Computed values

Crystal, Space group, lab value, Method, Result
UTiO4, P2/c, -, DFT (r2SCAN), atomic volume 12 A^3/atom
wurtzite GaN, -, "density 6.07 g/cm³ (hexagonal), cohesive energy 4.48 eV per atom (wurtzite)", DFT (PBE), mass density 5.91 g/cm3; energy relative to competing phases -443 meV per atom; cohesive energy (E_coh) 4.40 eV atom⁻¹
Cu2Mn2OTe2, I4/mmm, -, DFT (r2SCAN), maximum local magnetic moment 3.85 Bohr magnetons; Js 0.00 T; FM stabilisation energy against the most favourable competing order -185.7 meV per magnetic atom
PtSi2O6, P42/mnm, -, hybrid DFT (HSE06), theoretical band gap 3.7 eV
Rb2NaP, P63/mmc, -, r2SCAN+rVV10, atomic volume 33 A^3/atom
FeOsO4, P2/c, -, DFT (r2SCAN), maximum local magnetic moment 3.69 Bohr magnetons; Js 0.37 T; absolute value of the spin polarization at EF 28 %; FM stabilisation energy against the most favourable competing order 21 meV per magnetic atom
VIr3, Pm-3m, -, DFT (PBE), shear modulus 217 GPa; Young's modulus 532 GPa
GdAc2O4Cl, P4/mmm, -, r2SCAN+rVV10, formation energy from the elements -3.5 eV atom⁻¹
Rb2AgAlC6, Pmm2, -, DFT (r2SCAN), mass density 2.86 g/cm3; energy relative to competing phases 378 meV per atom; cohesive energy (E_coh) 5.06 eV atom⁻¹
orthorhombic MnFeP, Pnma, -, DFT (PBE), magnetic moment per atom 0.8 μ_B/atom
LaYB2N4, R32, -, r2SCAN+rVV10, magnetic moment per atom 0.0 μ_B/atom
Na2NiMn4Cl13, P-1, -, r2SCAN+U, atomic volume 24 A^3/atom